compound & symmetry & theory & remark & electron band mass [m_e] \\
\hline
monoclinic Cd1 Ge2 Mg1 O4 & Pm & DFT (PBE) & doubtful & 0.59 \\